Computed values

pristine am-HfO2 surface, surface Hf atom (bonded to 5 O, and to S of the adsorbate; 1.7 Å below the adsorbate-free surface's top heavy atom) beside reacted EtSH (split into C2H5S (on Hf) and H (on O)), at a coverage of 0.84/nm² | r²SCAN ΔSCF on r²SCAN+rVV10 geometries (remark: its lab check passed, but had no case like this; one small patch, and a learned potential made the glass; other products may be lower; less sure for a transition metal in a compound) | XPS chemical shift of Hf 4f7/2 from the substrate component -0.20 eV | initial-state contribution to the Hf 4f7/2 core-level shift relative to the substrate peak -0.08 eV | Hf 4f7/2 final-state shift vs. the substrate line -0.12 eV